Calculated properties

| Crystal | Symmetry | Case | Method | Remark | Result |
|---|---|---|---|---|---|
| wurtzite AlN | P63mc | B on Al's site next to Mg on Al's site, charge 0, spin 1/2, about Cs symmetry, nucleus: N with 1 B at 1.47 Å, 2 Al at 1.90 to 1.91 Å and 1 Mg at 2.12 Å, 3.26 Å from the atom with the most spin | r²SCAN on HSE06 geometries | the sign means little, as η is near 1 | quadrupolar coupling constant C_Q for nitrogen-14 1.05 MHz |
| GaN | - | Be-As pair (Be_Ga–As_N), charge 0, spin 1/2, about Cs symmetry, nucleus: N with 1 Be at 1.73 Å and 3 Ga at 1.94 to 1.98 Å, 3.02 Å from the atom with the most spin | PBEsol on HSE06 geometries | the sign means little, as η is near 1 | quadrupolar coupling constant C_Q for nitrogen-14 -0.91 MHz |
| h-BN | P63/mmc | O-Mg pair (O_N–Mg_B), at the measured lattice, charge +1, spin 1/2, about Cs symmetry, nucleus: N with 3 B at 1.44 to 1.45 Å, 2.43 Å from the atom with the most spin, mean of 2 alike, the lower in isotropic coupling's size of 2 such | HSE | the sign means little, as η is near 1 | quadrupolar coupling constant C_Q for nitrogen-14 0.17 MHz; nuclear quadrupole coupling asymmetry η 0.92 |
| beta-Si3N4 | - | Ag atom occupying a Si lattice site (Ag_Si), charge +1, spin 2, about Cs symmetry, nucleus: N with 2 Si at 1.71 Å and 1 Ag at 2.05 Å, 3.08 Å from the atom with the most spin | r²SCAN on HSE06 geometries | the ground state is unsure | quadrupolar coupling constant C_Q for nitrogen-14 2.65 MHz; net unpaired spin inside the atomic Voronoi polyhedron 0.495 electrons |
| InGaZnO4 | P2/m | N-N pair (N_O–N_O), Ga and Zn ordered in rows, charge +2, spin 1, on the O site with 2 Ga and 2 Zn at a mean 1.99 Å and the O site with 3 In and 1 Zn at a mean 2.12 Å, about C1 symmetry, nucleus: N with 1 N at 1.29 Å, 1 Zn at 2.01 Å and 1 In at 2.22 Å, part of the defect and with the most spin | r²SCAN on HSE06 geometries | the ground state is unsure | quadrupolar coupling constant C_Q for nitrogen-14 0.94 MHz; net unpaired spin inside the atomic Voronoi polyhedron 0.943 electrons |
| ZnO | - | N-Ag pair (N_O–Ag_Zn), charge +3, spin 1/2, about Cs symmetry, nucleus: N with 1 O at 1.23 Å and 1 Ag at 2.04 Å, part of the defect and with the most spin | r²SCAN on HSE06 geometries | - | quadrupolar coupling constant C_Q for nitrogen-14 3.48 MHz; net unpaired spin inside the atomic Voronoi polyhedron 0.743 electrons |
| Si2N2O | Cmc21 | F on O's site next to N on O's site, charge +1, spin 1/2, about Cs symmetry, nucleus: N with 3 Si at 1.72 to 1.73 Å, 2.76 Å from the atom with the most spin, mean of 2 alike | r²SCAN on HSE06 geometries | - | quadrupolar coupling constant C_Q for nitrogen-14 -1.89 MHz; net unpaired spin inside the atomic Voronoi polyhedron 0.040 electrons |
| GaP | - | vacancy-N pair (V_Ga–N_P), charge -1, spin 1, about C3v symmetry, nucleus: N with 3 Ga at 1.91 Å, part of the defect, 4.12 Å from the atom with the most spin | r²SCAN on HSE06 geometries | - | quadrupolar coupling constant C_Q for nitrogen-14 -3.24 MHz; net unpaired spin inside the atomic Voronoi polyhedron 0.005 electrons |